First-principles data

When O vacancy in CaV2O6 (C2/m) (site 4i at 0.09 0 0.73) is calculated with r2SCAN with HSE06 band edges (remark: further charges may be stable), the double donor level (2+/+) above Ev is 2.25 eV, the double donor level (2+/+) below Ec is 2.25 eV, the donor level (+/0) above Ev is 3.93 eV and the donor level (+/0) below Ec is 0.58 eV.
When Cu vacancy in SrCuSF (P4/nmm) is calculated with DD-RSH-CAM, the acceptor level (0/−) above Ev is 0.14 eV and the acceptor level (0/−) below Ec is 3.79 eV.